{"formula": "Li4Rh4Pd8Ge3Si3", "sg": "C2/m", "case": "(100) surface", "xc": "r2SCAN", "remark": "on (100), C next to Pd, O to Si", "r2SCAN E_act for surface dissociation of CO₂ (gas-phase initial state) [eV]": 0.50, "kinetic barrier to dissociation of surface-bound CO₂ with the r2SCAN meta-GGA [eV]": 0.83, "E_TS for CO₂ dissociation in r2SCAN [eV]": 0.50}
{"formula": "Rh3In5GaTe", "sg": "Fmm2", "case": "(100) surface", "xc": "r2SCAN", "remark": "on (100), C next to Rh, O to In", "r2SCAN E_act for surface dissociation of CO₂ (gas-phase initial state) [eV]": 0.67, "kinetic barrier to dissociation of surface-bound CO₂ with the r2SCAN meta-GGA [eV]": 0.83, "E_TS for CO₂ dissociation in r2SCAN [eV]": 0.67}